First-principles data

bare W(110), reaction HfCp(NMe2)3 → Hf(C5H5)(NMe2)2* + NMe2* (HfCp(NMe2)3 = (cyclopentadienyl)tris(dimethylamido)hafnium) at a full inhibitor layer of 1-octanethiol (bound by OctSH → C8H17S* + ½ H2; 6.1 per nm²), less one molecule per cell,, 1.48 nm² cell, gas at 10 Pa | transition-state theory on r²SCAN+rVV10 (remark: not checked against measurements; from a constrained structure, not a true saddle; the inhibitors move aside, over an unknown barrier; with estimated vibrations) | log10 of the prefactor of the reaction from the adsorbed state in s⁻¹ (250 °C): 8.2 | log10 of the rate constant of the reaction from the adsorbed state in s⁻¹ (250 °C): -74.8
amorphous MoO3 with 4.1 OH/nm² (model of the native oxide on Mo), reaction O-H* + Ru(EtCp)2 → O-Ru(EtCp)* + EtCpH (Ru(EtCp)2 = bis(ethylcyclopentadienyl)ruthenium) at a full inhibitor layer of ethanol (bound by EtOH + OH* → C2H5O* + H2O; 3.4 per nm²), less one molecule per cell,, 1.46 nm² supercell, gas pressure 10 Pa | transition-state theory on r²SCAN+rVV10 (remark: not checked against measurements; from a constrained structure, not a true saddle; one patch of a glass that a learned potential made; the adsorbed precursor is ionized, so this holds only at about one per cell; with estimated vibrations) | log10 of the prefactor of the reaction from the adsorbed state in s⁻¹ (250 °C): 13.2 | log10 of the rate constant of the reaction from the adsorbed state in s⁻¹ (250 °C): -3.3
pristine Ru(0001), reaction [C6H5O]* + Ru(tmm)(CO)3 → [C6H5O]Ru(tmm)(CO)2* + CO (Ru(tmm)(CO)3 = tricarbonyl(trimethylenemethane)ruthenium) at a full inhibitor layer of phenol (bound by phenol → C6H5O* + ½ H2; 2.5 per nm²), 1.57 nm² supercell, gas pressure 10 Pa | transition-state theory on r²SCAN+rVV10 (remark: not checked against measurements; with estimated vibrations) | log10 of the prefactor of the reaction from the adsorbed state in s⁻¹ (250 °C): 12.5 | log10 of the rate constant of the reaction from the adsorbed state in s⁻¹ (250 °C): -4.3
bare (100) face of TiN, reaction [C4H9S]* + TiCl4 → Cl* + [C4H9S]TiCl3* at a full inhibitor layer of butanethiol (bound by BuSH → C4H9S* + ½ H2; 5.6 per nm²), 1.78 nm² supercell, gas pressure 10 Pa | transition-state theory on r²SCAN+rVV10 (remark: not checked against measurements; a higher saddle may lie on the way; from a constrained structure, not a true saddle; the reference layer relaxed to a lower form; the top may be a constrained point on the way into the layer; the top of the way in, as none of the reaction's own was located; with estimated vibrations) | log10 of the prefactor of the reaction from the adsorbed state in s⁻¹ (250 °C): 11.1 | log10 of the rate constant of the reaction from the adsorbed state in s⁻¹ (250 °C): -14.9